- K2MgO2 (space group Ibam, #72): DFT-r2SCAN average Bader volume per K atom 19.3 Å^3, average Bader volume per Mg atom 5.1 Å^3, average Bader volume per O atom 20.3 Å^3
- CdCl2·H2O (space group Cmcm, #63): r2SCAN+rVV10 minimum oxygen–hydrogen bond distance d_min 0.98 Å, minimum hydrogen–chlorine bond distance d_min 2.37 Å, minimum cadmium–oxygen bond distance d_min 2.46 Å
- double perovskite Sr2CoNbO6 (space group Fm-3m, #225): r2SCAN+U calculated smallest direct gap 2.46 eV
- Pd8InSn2 (space group C2/m): DFT-r2SCAN number of electrons in occupied 5s states per Sn atom 1.3, barycentre of the filled part of the Sn 5s band referenced to the Fermi energy -8.17 eV, number of electrons in occupied 5p states per Sn atom 2.5, barycentre of the filled part of the Sn 5p band referenced to the Fermi energy -4.08 eV
- FeCuSb6 (space group C2/m, #12): DFT-r2SCAN ρλ product along the least favorable axis 46.7 ×10⁻¹⁶ Ω m², current spin polarisation P 32 %
- MgSn5Te6 (space group C2/m): r2SCAN+rVV10 energy above the convex hull 20 meV/atom, atomization energy per atom 3.24 eV per atom, ρ 6.20 g/cm^3, spin-orbit-corrected formation energy per atom -0.375 eV per atom
- LaPt6B2 (space group P6/mmm): DFT-r2SCAN C11 275 GPa, C12 152 GPa, C13 106 GPa, C33 374 GPa, C44 23.2 GPa
- V6PdGa (space group Pm-3): DFT-r2SCAN number of electrons in occupied 4p states per Ga atom 2.8, barycentre of the filled part of the Ga 4p band referenced to the Fermi energy -3.09 eV